We ran RPA@r2SCAN on HfZrTa2Nb2 intermetallic (space group Cm) and found that its energy of mixing from HfTaNb and ZrTaNb in the P3m1 structure is -1.769 meV/atom.